Calculated properties

Ta5Mo3 [P4/mmm] by PBEsol => formation energy from the elements -0.16 eV/atom
monoclinic BaHBr2 [Pm] by vdW-DF2 => formation energy from the elements -1.94 eV/atom